Simulation summary

In (space group R-3m), neutral indium interstitial, supercell size: 27 atoms by DFT-r2SCAN => maximum displacement of a host atom from its unrelaxed position 1.201 Å
rhombohedral Sb, neutral hydrogen interstitial defect, supercell size: 32 atoms by DFT-PBEsol => maximum displacement of a host atom from its unrelaxed position 0.222 Å
cubic O$_3$W, neutral hydrogen interstitial defect, supercell size: 32 atoms by DFT-r2SCAN => maximum displacement of a host atom from its unrelaxed position 0.005 Å
AsIMg$_2$ (space group P3m1), neutral magnesium vacancy (4-fold site), biaxially strained by -0.75% in the (0001) plane (ordered-cell indices), supercell of 36 atoms by DFT-PBEsol => maximum displacement of a host atom from its unrelaxed position 0.229 Å
Pt (space group Fm-3m), neutral N interstitial, 27-atom cell by DFT-PBEsol => maximum displacement of a host atom from its unrelaxed position 0.182 Å
tau-B$_6$Co$_{20}$Ti$_3$, neutral boron-on-cobalt antisite (14-fold site), supercell size: 29 atoms by DFT-PBE => maximum displacement of a host atom from its unrelaxed position 0.105 Å
Co$_2$NiSi$_6$ (space group I4/mmm), neutral silicon interstitial, supercell size: 45 atoms by DFT-PBE => maximum displacement of a host atom from its unrelaxed position 1.968 Å
Cs$_2$NiO$_2$ (space group I4/mmm), neutral nickel interstitial, supercell size: 25 atoms by DFT-PBEsol => maximum displacement of a host atom from its unrelaxed position 0.820 Å
ordered AlSb$_{0.75}$As$_{0.25}$ (space group P-43m), neutral oxygen interstitial defect, supercell size: 32 atoms by DFT-PBEsol => maximum displacement of a host atom from its unrelaxed position 0.559 Å
ordered Ge$_{0.5}$Si$_{2.5}$N$_4$ (space group I-4), neutral nitrogen interstitial, supercell size: 28 atoms by DFT-PBEsol => maximum displacement of a host atom from its unrelaxed position 0.861 Å
Pt10GaAlP2 (space group Pmmm), neutral Pt vacancy (site 2 of 4), 28-atom cell by DFT-PBEsol => maximum displacement of a host atom from its unrelaxed position 0.088 Å
As$_2$K$_4$Zn (space group R-3m), neutral potassium interstitial, supercell size: 28 atoms by DFT-PBEsol => maximum displacement of a host atom from its unrelaxed position 0.441 Å